Li5CeTe4 (lithium cerium telluride) [Immm, orthorhombic]
functional: r2SCAN+rVV10
nearest neighbours (Li–Te): 2.77 Å
nearest neighbours (Ce–Te): 3.15 Å